compound, symmetry, method, rigidity modulus [GPa], Young's modulus E [GPa]
tetragonal Nb2CrB2, No. 127, r2SCAN meta-GGA, 201, 483
orthorhombic Y2ZnS, No. 63, r2SCAN meta-GGA, 43, 109
Ruddlesden-Popper Sr2NdMn2O7, -, r2SCAN meta-GGA, 90, 228
Ca5Si2O8(SO4), Pnma, r2SCAN meta-GGA, 41, 104
knorringite (Mg3Cr2Si3O12), -, r2SCAN meta-GGA, 69, 181
tetragonal Hf2CoAl8, No. 123, r2SCAN meta-GGA, 81, 198
ullmannite-type PdSbS, No. 198, r2SCAN meta-GGA, 37, 98
cubic BaFeO3, -, r2SCAN meta-GGA, 99, 246
rhombohedral Li12Mg6Al, No. 148, r2SCAN+rVV10, 13, 33
Ca5Al2Bi6, Pbam, r2SCAN+rVV10, 23, 58
CaTiF5, C2/c, r2SCAN+U, 31, 82
trigonal Rb2PtC2, No. 164, r2SCAN meta-GGA, 18, 46
rhombohedral CdSnBiSb, No. 160, r2SCAN+rVV10, 9, 25
orthorhombic Ga2Sn3Bi2, No. 58, r2SCAN+rVV10, 10, 29
MgHfF6, Fm-3m, r2SCAN meta-GGA, 41, 105
tetragonal BiTi2O2, No. 139, r2SCAN meta-GGA, 47, 119
orthorhombic SrCa2Rh, No. 63, r2SCAN meta-GGA, 14, 36
monoclinic zinc orthoarsenite, No. 14, r2SCAN meta-GGA, 18, 45
monoclinic Ta3NbC, No. 12, r2SCAN meta-GGA, 85, 225
Ni2MnSi, Fm-3m, r2SCAN meta-GGA, 41, 115
trigonal Ti5Co6In, No. 164, r2SCAN meta-GGA, 96, 241
tetragonal Li2ZnSiSe4, No. 121, r2SCAN+rVV10, 19, 50
Ge2Sb2S5, P-3m1, r2SCAN+rVV10, 19, 46
orthorhombic SrInBi, No. 62, r2SCAN meta-GGA, 12, 33